First-principles data

* Sc3Pt4In(10-10) (space group R-3m), 6.6 Å film: HSE06 (remark: doubtful: it includes the strain energy of another functional's geometry) specific surface energy 1.4 J/m2
* orthorhombic Mo2C: r2SCAN+SOC (remark: doubtful: it includes the strain energy of another functional's geometry) ΔH_f -0.2 eV per atom [lab value: formation enthalpy = -52.3 kJ/mol (orthorhombic, 298 K)]
* Ca2Bi2TeSe3Br2 (space group Cm): HSE06 (remark: doubtful: it includes the strain energy of another functional's geometry) ΔE_mix vs. C2/m CaBiSe2Br and C2/m CaBiTe2Br -1.157 meV atom⁻¹
* LaRu2Ge2(100) (space group I4/mmm), 6.4 Å film: HSE12s density of states N(E) averaged over approximately E_F ± 0.2 eV 0.477 states/eV per atom